Computed values

Task: estimate the DLPNO-CCSD(T)/CBS//B3LYP-D4 plus ωB97M-V/SMD solvation with no outer waters result for the aqueous ligand substitution [Bi(NH3)2(H2O)6]³⁺ + NH3 → [Bi(NH3)3(H2O)3]³⁺ + 3 H2O (remark: the same calculation in ωB97M-V/SMD missed its lab check; the method's mean absolute error on like measurements is 9.5 log units).
Answer: log10 of the binding constant at 25 °C 6.7